Formula & System & Method & Remark & Result \\
\hline
AlH$_3$Br(a) → AlH$_2$Br(a) + H(a) on the Al-terminated (110) face of Al$_3$Ti & - & r²SCAN+rVV10//rev-vdW-DF2 & this method puts whole depositions too far uphill & reaction energy with each species adsorbed separately -0.11 eV \\
hydrogenated amorphous silicon carbonitride (SiCN:H) with 39% H (modelled as Si36N22C28H54) & reaction Si-H + HBr → Si-Br + H2 of one molecule with one Si-H bond, at one 1.49 Å bond picked as typical, with the attacked Si bonded to 2 H and 2 C, and the leaving H to 1 Si & r²SCAN+rVV10 & this method missed its lab check on reaction energies; the glass is a bond-switching model & reaction energy (relative to the gas-phase molecule and pristine glass, by-product in the gas phase, negative if exothermic) -0.84 eV \\
hydrogenated amorphous silicon carbide (SiC:H) with 42% H (modelled as Si40C44H60) & reaction Si-CH3 + HCl → Si-Cl + CH4 of one molecule with one Si-CH3 bond, at one 1.89 Å bond picked as typical, with the attacked Si bonded to 4 C, and the leaving C to 3 H and 1 Si at angles of 111°, 111° and 112° to the bond & r²SCAN+rVV10 & this method missed its lab check on reaction energies; the glass is a bond-switching model & reaction energy (relative to the gas-phase molecule and pristine glass, by-product in the gas phase, negative if exothermic) -1.28 eV \\
Ge(001)-(2×1):H & reaction H* + H* → H2(g) (recombinative desorption) at the two atoms of one dimer (Ge-H and Si-H), 2.56 nm² surface cell & rev-vdW-DF2//r²SCAN+rVV10 & not checked against measurements; other bonds change too; the surface rearranged as it relaxed & ΔE to the non-interacting products (reaction energy) 1.36 eV; E$_{rxn}$, adsorbed final state, no desorption 1.30 eV; desorption energy of the gaseous product 0.06 eV \\
loss of one Cl atom from adsorbed AlH$_2$Cl to the Mo(110) surface, leaving AlH$_2$* and Cl* & - & optB88-vdW//rev-vdW-DF2 & this method puts whole depositions too far uphill & reaction energy with each species adsorbed separately -0.19 eV \\
loss of one H atom from adsorbed CH$_2$CHO to the Cu(111) surface, leaving CH$_2$CO* and H* & - & rev-vdW-DF2 & not checked against measurements & reaction energy with each species adsorbed separately 0.71 eV \\
H-covered Si(001)-2×1, calculated in a cell of four dimers & reaction H* + H* → H2(g) (recombinative desorption) at the two atoms of one dimer (Si-H and Si-H), 1.18 nm² surface cell & rev-vdW-DF2//r²SCAN+rVV10 & not checked against measurements & ΔE to the non-interacting products (reaction energy) 1.96 eV; E$_{rxn}$, adsorbed final state, no desorption 1.91 eV; desorption energy of the gaseous product 0.06 eV \\
amorphous Al2O3 with 7.2 OH per nm² & reaction phenol → OPh* + H* (by O-H scission), 1.11 nm² cell & r²SCAN+rVV10 & not checked against measurements; one patch of a glass that a learned potential made; the slab has a lower form & reaction energy to the adsorbed products, relative to the separated reactants -1.19 eV \\
methylated amorphous SiO$_2$ with 2.8 Si-CH$_3$/nm² and 1.4 OH/nm² (model of SiOCH) & reaction O-H* + TiI4 → O-TiI3* + HI, 1.45 nm² supercell & ωB97M-V//r²SCAN+rVV10 & not checked against measurements; one patch of a glass that a learned potential made; the slab may have a lower form & reaction energy to the adsorbed products, relative to the separated reactants -0.93 eV; ΔE$_{rxn}$ (separated reactants → separated products) -0.68 eV; desorption energy of the gaseous by-product 0.26 eV \\
SiCl$_3$CH$_3$* ⟶ SiCl$_2$CH$_3$* + Cl* at the Si-terminated (011) facet of PtSi (lattice constants b < a < c) & - & r²SCAN+rVV10//rev-vdW-DF2 & not checked against measurements & reaction energy with each species adsorbed separately -1.64 eV \\
reaction Ti(CH3CH(CH3)O)(NH)* → Ti(CH3CH(CH3)OH)N* on N/Ti-terminated TiN(100) & - & r²SCAN+rVV10//rev-vdW-DF2 & this method puts whole depositions too far uphill & reaction energy with each species adsorbed separately 2.16 eV \\
clean (0001) facet of Ru & reaction C2H5S* → C2H5* + S* at a full inhibitor layer of ethanethiol (bound by EtSH → C2H5S* + ½ H2; 6.3 per nm²), 1.57 nm² supercell & RPBE//r²SCAN+rVV10 & r2SCAN+rVV10 missed its lab check on layers' densities and losses; the products may lie far above their lowest places & ΔE$_{rxn}$ to the adsorbed products 0.33 eV \\
fluorosilicate glass (SiOF) with 7% F (modelled as Si36F8O68) & reaction Si-O + H2O → Si-OH + H-O of one molecule with one Si-O bond, at one 1.62 Å bond picked as typical, with the attacked Si bonded to 4 O, and the leaving O to 2 Si at an angle of 150° to the bond & PBE0-D3(BJ) on r²SCAN+rVV10 geometries & the same calculation in r2SCAN+rVV10 missed its lab check on reaction energies; the glass is a bond-switching model & reaction energy ΔE referenced to the isolated molecule and the bare glass, negative if favorable 0.40 eV \\
I scission step SiI$_2$OC(CH$_3$)(CHC(CH$_3$)(O))* → SiIOC(CH$_3$)(CHC(CH$_3$)(O))* + I* on the Si termination of CoSi$_2$(111) & - & RPBE//rev-vdW-DF2 & not checked against measurements & reaction energy with each species adsorbed separately -0.27 eV \\
reaction Co(iPr-amd)* → Co(CH3CH(CH3)NC(CH3)NC(CH3)CH3)* + H* on Co/Si-terminated CoSi(100) & iPr-amd: N,N'-diisopropylacetamidinate & r²SCAN+rVV10//rev-vdW-DF2 & this method puts whole depositions too far uphill; the energy of spin polarization is rev-vdW-DF2's; the slab's lower magnetic state isn't used & reaction energy with each species adsorbed separately 0.14 eV \\
reaction Rh(acac)(CO)2* + H* → Rh(CO)2* + Hacac* on Rh(211) & Hacac: acetylacetone (enol), acac: acetylacetonate & r²SCAN+rVV10//rev-vdW-DF2 & this method puts whole depositions too far uphill; the slab's lower magnetic state isn't used & reaction energy with each species adsorbed separately 0.00 eV \\
SiN:H (amorphous, H content 20 at.%, model Si$_{44}$N$_{62}$H$_{26}$) & reaction Si-N + HBr → Si-Br + H-N of one molecule with one Si-N bond, mean from a sample of 2 typical bonds & rev-vdW-DF2 on r²SCAN+rVV10 geometries & the same calculation in r2SCAN+rVV10 missed its lab check on reaction energies; the glass is a bond-switching model; many such bonds gave no path; at some sites it includes a lasting rearrangement of the glass & reaction energy ΔE referenced to the isolated molecule and the bare glass, negative if favorable 0.13 eV \\
Ir(cyclo[C(CH$_2$)CHCHCHCH])(chd)* → Ir(chd)* + cyclo[C(CH$_2$)CHCHCHCH]* on Ir(211) & chd: 1,3-cyclohexadiene & r²SCAN+rVV10//rev-vdW-DF2 & this method puts whole depositions too far uphill; a pose with a barely broken bond is lower & reaction energy with each species adsorbed separately -0.76 eV \\
hydroxylated ($\bar{1}$11) surface of monoclinic ZrO$_2$, bearing 4.5 bridging OH groups per square nanometre & reaction OH* + MeSO3H → O3SMe* + H2O (surface group's replacement), 1.33 nm² surface cell & HSE06-D3(BJ)//r²SCAN+rVV10 & not checked against measurements; the product isn't quite the equation's & ΔE$_{rxn}$ from the separated reactants to the separated products -1.90 eV; energy change from separated reactants to products still adsorbed on the surface -2.21 eV; desorption energy of the gaseous product 0.32 eV \\
clean Si(001)-2×1 with −1.5% in-plane biaxial strain & reaction Sn (second layer) + Si (top layer) → Sn (top layer) + Si (second layer) (direct exchange between the top two layers; the two bonded atoms swap places directly, with no adatom or vacancy to help), 2.29 nm² surface cell & RPBE//r²SCAN+rVV10 & not checked against measurements; a bare dimer is flat rather than buckled in some state & net energy change on reaction, ΔE -0.51 eV; reaction energy to the product, at the best site found -0.84 eV \\
amorphous HfO2 with 6.7 OH per nm² & reaction [C2H5O]* + MoO2Cl2 → Cl* + [C2H5O]MoO2Cl at a full inhibitor layer of ethanol (bound by EtOH + OH* → C2H5O* + H2O; 5.9 per nm²), 1.19 nm² cell & rev-vdW-DF2//r²SCAN+rVV10 & not checked against measurements; in the adsorbed product the ligand only bridges to the surface; one patch of a glass that a learned potential made & reaction energy to the adsorbed products, relative to the separated reactants -0.06 eV \\
reaction AlH(N(CH3)2)* → Al(N(CH3)2)* + H* on Al-terminated γ-TiAl(110) & - & optB88-vdW//rev-vdW-DF2 & this method puts whole depositions too far uphill & reaction energy with each species adsorbed separately -0.01 eV \\
reaction Ta((CH3)3CN)(N(CH3)2)2(NH3)* → Ta((CH3)3CN)(N(CH3)2)2* + NH3* on N-terminated ε-TaN(10-11) & - & RPBE//rev-vdW-DF2 & this method puts whole depositions too far uphill & reaction energy with each species adsorbed separately -1.28 eV \\
Nb(110) with 3.3 F per nm² on its terrace & etch step *NbF + *F → NbF2(g) (the Nb is an adatom, and takes F from the terrace), 1.23 nm² cell & r²SCAN+rVV10 & not checked against measurements & energy of reaction to the adsorbed products, desorption energy not included 0.65 eV; ΔE$_{rxn}$ with the product adsorbed in its lowest-energy form found -0.28 eV \\